First-principles data

| crystal | symmetry | case | method | result | experimental value |
|---|---|---|---|---|---|
| BaSr3Cl4F4 | I4mm | - | r2SCAN | mass density 3.744 g cm⁻³; mean nearest-neighbour distance 2.729 angstrom; lattice parameter along the a axis 6.546 angstrom; unit cell dimension c 12.79 angstrom; average distance from the F site to its 10 nearest neighbors 3.010 angstrom | - |
| NiTe (nickel(II) telluride) | No. 63 | - | r2SCAN | mass density 7.937 g cm⁻³; mean nearest-neighbour distance 2.548 angstrom; lattice parameter along the a axis 4.928 angstrom; unit-cell parameter b 6.955 angstrom; unit cell dimension c 4.549 angstrom; average distance from the Ni site to its 6 nearest neighbors 2.599 angstrom | NiTe (NiAs type, P63/mmc): density 8.5 g/cm³ (X-ray density, X-ray powder diffraction) |
| GaSe (gallium selenide) | No. 194 | started as NiAs type | r2SCAN+D3(BJ) | mass density 6.058 g cm⁻³; mean nearest-neighbour distance 2.736 angstrom; lattice parameter along the a axis 3.754 angstrom; unit cell dimension c 6.679 angstrom; smallest separation between any gallium atom and another atom 2.736 angstrom | GaSe (hexagonal (lamellar)): density 5.01 g/cm³ |
| CuAg₄In₃ | No. 187 | - | r2SCAN | mass density 8.871 g cm⁻³; mean nearest-neighbour distance 2.857 angstrom; lattice parameter along the a axis 3.055 angstrom; unit cell dimension c 19.44 angstrom; average distance from the Cu site to its 12 nearest neighbors 2.859 angstrom | - |